DFT results

| Formula | Symmetry | System | Theory | Remark | Result |
|---|---|---|---|---|---|
| AlCo3 | No. 164 | - | GGA-PBE | not the ground state | resistivity times mean free path, ρλ (mean over directions) 7.362 10⁻¹⁶ Ω m²; resistivity times mean free path, ρλ (in the basal plane) 6.778 10⁻¹⁶ Ω m²; resistivity times mean free path, ρλ (along c) 8.896 10⁻¹⁶ Ω m² |
| 1T-VSe2 | - | fixed PtSe2 cell | PBE+D3(BJ) | - | resistivity times mean free path, ρλ (mean over directions) 13.31 10⁻¹⁶ Ω m²; resistivity times mean free path, ρλ (in the basal plane) 10.28 10⁻¹⁶ Ω m²; resistivity times mean free path, ρλ (along c) 32.34 10⁻¹⁶ Ω m² |
| WTiN | No. 156 | - | GGA-PBEsol | - | resistivity times mean free path, ρλ (mean over directions) 10.01 10⁻¹⁶ Ω m²; resistivity times mean free path, ρλ (in the basal plane) 10.33 10⁻¹⁶ Ω m²; resistivity times mean free path, ρλ (along c) 9.432 10⁻¹⁶ Ω m²; Poisson's ratio (Hill average) 0.279; longitudinal speed of sound in a polycrystal 6.375 km/s; transverse speed of sound in a polycrystal 3.531 km/s |
| SnCuAg2 | No. 225 | - | GGA-PBE | - | resistivity times mean free path, ρλ (mean over directions) 13.18 10⁻¹⁶ Ω m² |
| AgTa2 | No. 164 | - | GGA-PBE | - | resistivity times mean free path, ρλ (mean over directions) 8.890 10⁻¹⁶ Ω m²; resistivity times mean free path, ρλ (in the basal plane) 16.08 10⁻¹⁶ Ω m²; resistivity times mean free path, ρλ (along c) 4.693 10⁻¹⁶ Ω m²; Poisson's ratio (Hill average) 0.373; longitudinal speed of sound in a polycrystal 3.951 km/s; transverse speed of sound in a polycrystal 1.780 km/s |
| NiCoMn2 | No. 123 | - | GGA-PBE | - | resistivity times mean free path, ρλ (mean over directions) 10.54 10⁻¹⁶ Ω m²; resistivity times mean free path, ρλ (in the basal plane) 9.781 10⁻¹⁶ Ω m²; resistivity times mean free path, ρλ (along c) 12.48 10⁻¹⁶ Ω m² |
| 2H-VS2 | P63/mmc | on the lattice of TaS2 | PBE+D3(BJ) | - | resistivity times mean free path, ρλ (mean over directions) 40.81 10⁻¹⁶ Ω m²; resistivity times mean free path, ρλ (in the basal plane) 37.88 10⁻¹⁶ Ω m²; resistivity times mean free path, ρλ (along c) 48.25 10⁻¹⁶ Ω m² |
| BiNi | No. 194 | fixed NiSb cell | GGA-PBEsol | - | resistivity times mean free path, ρλ (mean over directions) 8.486 10⁻¹⁶ Ω m²; resistivity times mean free path, ρλ (in the basal plane) 8.052 10⁻¹⁶ Ω m²; resistivity times mean free path, ρλ (along c) 9.510 10⁻¹⁶ Ω m² |